Computed values

| Compound | Case | Functional | Remark | Zr 3d5/2 core-level binding energy (CLBE, from the surface's pre-adsorption vacuum level, aligned to one measured peak) [eV] |
|---|---|---|---|---|
| ZrO2(-111) (monoclinic, hydroxylated, bridging OH at 4.5 nm⁻²) | surface Zr atom (bonded to 8 O; 1.6 Å below the adsorbate-free surface's top heavy atom) beside reacted acetylacetone (enol) (split into C5H7O2 (on Zr) and H (on O)), coverage = 0.75/nm2 | r2SCAN ΔSCF on r2SCAN+rVV10 geometries | its lab check passed, but had no case like this; its calibration, in a metal, may not carry over; other products may be lower; less sure for a transition metal in a compound | 186.43 |